First-principles data

We ran HSE06 on r2SCAN geometries on a Ga atom (neighbours O at 1.85, 1.86 and 1.97 Å; H at 1.55 Å; nearest metal Ga at 2.99 Å; 1.55 Å from the defect) at interstitial H (charge -1; as H on metal; nearest metals Ga at 1.6 Å, Zn at 2.9 Å, Ga at 3.2 Å, In at 3.2 Å and Ga at 3.3 Å) in amorphous InGaZnO4 (remark: such values missed their lab check; a learned potential made the glass; usually not the lowest form at this charge) and found that its quadrupole coupling C_Q of ⁷¹Ga is 37.5 MHz and its field-gradient asymmetry η is 0.43.